(100)-oriented Bi2CoHf4 surface (I4/mcm), t_film = 10.9 Å; r2SCAN+rVV10; E_vac − EF 4.33 eV
Pt5P2 (C2/c), (001) surface, 7.3 Å film; r2SCAN+SOC; E_vac − EF 5.17 eV
F7In3Se, O_F defect (site 1 of 3) in a sheet, 1 of 21 replaced; r2SCAN (remark: doubtful); E_vac − EF 7.58 eV
(10-10)-oriented InPd2Ti surface (P6_3/mmc), t_film = 3.8 Å; HSE06; E_vac − EF 4.33 eV
(110)-oriented GaMnRh2 surface (Fm-3m), t_film = 10.6 Å; HISS; E_vac − EF 4.58 eV
(001)-oriented AlCu2 surface (I4_1/amd), t_film = 11.1 Å; r2SCAN (remark: doubtful); E_vac − EF 4.51 eV
HfTiC2, (100) film, about 10 Å thick ({110} on the underlying cubic axes), with Mo for the outermost Ti; r2SCAN; E_vac − EF 4.00 eV
(001)-oriented AgF4Pd surface (P2_1/c), t_film = 8.4 Å; r2SCAN+SOC; E_vac − EF 6.96 eV
(110)-oriented CrMo8 surface (I4/mmm), t_film = 13.1 Å; MS1; E_vac − EF 4.61 eV
(001)-oriented AlLa3Mg surface (Cmcm), t_film = 8.2 Å; r2SCAN+D3(BJ)+SOC; E_vac − EF 3.06 eV
Al4CoTi, film with its surfaces parallel to the (010) planes, ca. 10 Å thick, in the ordered crystal's own setting, outermost Al sites occupied by Ge; r2SCAN; E_vac − EF 4.43 eV
(11-20)-oriented FePd3 surface (R-3m), t_film = 5.4 Å; HSE06 (remark: doubtful: the cells may be in different spin or electronic states, so their differences needn't come from the stated change); E_vac − EF 4.73 eV
N3ScZr2, film with its surfaces parallel to the (10-10) planes, ~11 Å thick ({211} of the parent cubic lattice), outermost N replaced by C; BEEF-vdW; E_vac − EF 4.14 eV
Bi4Sb2SeTe8, Si substituting for Sb in a sheet, 1 in 4; MVS; E_vac − EF 5.13 eV
Hf2Pd3In (P-3m1), (10-10) surface, 12.0 Å film; r2SCAN+rVV10; E_vac − EF 4.27 eV
(010)-oriented GeSiTiZr surface (Pm), t_film = 9.2 Å; r2SCAN; E_vac − EF 3.75 eV
(100)-oriented Ag4ScY surface (Cmmm), t_film = 5.1 Å; r2SCAN; E_vac − EF 3.53 eV
Zr2TaC2N (P3m1), (11-20) surface, 4.8 Å film; MS-PBEl; E_vac − EF 3.25 eV
(11-20)-oriented InMgN2Ti4 surface (P-6m2), t_film = 7.6 Å; HSE06; E_vac − EF 3.41 eV
GdFe2B2 (I4/mmm), (101) surface, 10.0 Å film; r2SCAN (remark: doubtful: this method may have relaxed the cell to another structure than the given one); E_vac − EF 4.62 eV
(11-20)-oriented Co5NiRu surface (R3m), t_film = 5.0 Å; r2SCAN; E_vac − EF 4.41 eV
SrCaAuAg (F-43m), (110) surface, 5.2 Å film; r2SCAN; E_vac − EF 2.41 eV
(110)-oriented Al2CuMgPd2Y3 surface (Amm2), t_film = 7.5 Å; HSEsol; E_vac − EF 3.30 eV
La6InSn2 (P-62m), (10-10) surface, 22.6 Å film; r2SCAN; E_vac − EF 2.72 eV